First-principles data

[HSE06 on r²SCAN geometries] amorphous In-Ga-Zn oxide (In:Ga:Zn = 1:3:2), Ga atom (bonded to 4 O; 2.97 Å from the defect) at interstitial H (charge -1; as H on metal; nearest metals Ga at 1.5 Å, Zn at 2.5 Å, In at 2.5 Å, Ga at 3.0 Å and Zn at 3.4 Å) (remark: such values missed their lab check; a learned potential made the glass; usually not the lowest form at this charge): quadrupole coupling C_Q of ⁷¹Ga = -20.2 MHz
[LAK on r²SCAN geometries] a-InGaO (In:Ga = 1:5), Ga atom (bonded to 4 O; 3.86 Å from the defect) at an O vacancy (charge 0; the missing O was bonded to 4 Ga; nearest metals Ga at 1.3 Å, Ga at 1.6 Å, Ga at 2.3 Å, Ga at 2.3 Å and Ga at 3.4 Å) (remark: such values missed their lab check; a learned potential made the glass): quadrupole coupling C_Q of ⁷¹Ga = -11.2 MHz
[r²SCAN with semicore states] a-GaZnO (Ga:Zn = 2:1), Ga atom (bonded to 4 O at 1.82 to 1.85 Å), defect-free, quenched sample 2 (remark: such values missed their lab check; a learned potential made the glass): quadrupole coupling C_Q of ⁷¹Ga = 19.1 MHz
[HSE06 on r²SCAN geometries] non-crystalline In–Ga–Zn oxide with [In]:[Ga]:[Zn] = 1:2:1, Ga atom (bonded to 5 O; 3.16 Å from the defect) at interstitial H (charge -1; as H on metal; nearest metals Ga at 1.7 Å, Zn at 1.7 Å, Ga at 2.5 Å, Zn at 2.7 Å and Ga at 3.0 Å) (remark: such values missed their lab check; a learned potential made the glass; usually not the lowest form at this charge; includes a lasting rearrangement of the glass): quadrupole coupling C_Q of ⁷¹Ga = 17.2 MHz